Computed values

[r2SCAN] substitutional As on Si sites at the (011) twin boundary of C54-TiSi2, A = 1.13 nm² per solute, unit cell set with c > b > a (remark: not checked against measurements): solute segregation energy to the energetically preferred site from a substitutional site in bulk TiSi2 (negative if bound) = -0.01 eV